Simulation summary

We ran DFT-r2SCAN on tetragonal ordered RuGa0.5Al0.5 [P4/mmm, no. 123] and found that its absorption of a small sphere in water (400 to 700 nm) is 24 μm²/μm³ and its absorption of a small sphere in water (700 to 1350 nm) is 3.9 μm²/μm³.
When tetragonal YNi2GeSi [I4mm, no. 107] is calculated with DFT-r2SCAN, the absorption of a small sphere in water (400 to 700 nm) is 21 μm²/μm³ and the absorption of a small sphere in water (700 to 1350 nm) is 8.0 μm²/μm³.